## orthorhombic ZrSnS₃Se (space group Pmn2₁), sheet, layer count 1
r2SCAN+D3(BJ) results
remark: doubtful
electron affinity χ: 6.18 eV

## HfTiSnS6 (space group Cm)
HISS results
calculated minimum direct band gap: 1.961 eV
hole conductivity effective mass (directional harmonic mean): 0.816 m_e

## monoclinic Y₆AsSe₅ (space group C2/m)
r2SCAN+SOC results
remark: doubtful: it includes the strain energy of another functional's geometry
E_form: -2.03 eV/atom

## tetragonal Zr₅Cu₃ (space group P4/mmm), neutral vacancy on the Zr sublattice (VZr) (site 1 of 3), 32-atom host supercell
r²SCAN results
density of states within about 0.4 eV of the Fermi energy: 0.799 states/eV per atom

## CaIrCoSi2 (space group I-4m2), (100) surface, 4.0 Å film
HSE results
density of states within about 0.2 eV of the Fermi energy: 0.348 states/eV per atom
spin polarisation in the vicinity of the Fermi level: 12.43 %
largest local spin magnetic moment μ_spin: 1.809 μ_B

## Co2HfSi2 (space group I4/mmm), Bi substituting for Si, 25% Bi
PBEsol+DMFT results
maximum long-time d-shell magnetic moment in the paramagnetic phase: 0.210 μ_B
instantaneous d-shell moment (maximum over sites): 1.356 μ_B

## monoclinic Bi₅As₃Se₁₂ (space group Pm)
GGA-PBEsol results
remark: doubtful: it relaxed to a cell whose proportions differ from the given one's by over 8%
electron band mass: 0.26 m_e

## Mg2TaPd9 (space group P4/mmm), neutral N interstitial, 24-atom cell, from the pure elements
PET-OMAD-S (machine-learned potential) results
formation energy E_f: 1.14 eV

## NbVS4 (space group C2/m)
r2SCAN+D3(BJ) results
net spin moment: 0.31 Bohr magnetons per atom

## tetragonal NpAs₂ (space group P4/nmm), neutral vacancy on the Np sublattice (VNp), 24-atom host supercell
r²SCAN results
remark: doubtful
net magnetic moment of the simulation cell (spin only): 19.86 μ_B

## tetragonal Hf₄MoPd₃ (space group P4/mmm), (110) surface plane, thickness t = 4.6 Å
HSE12s results
calculated energy gap: 0.00 eV

## WSi2C3 (space group Imm2), (100) surface, 7.6 Å film
GGA-PBEsol results
E_surf: 2.03 J/m^2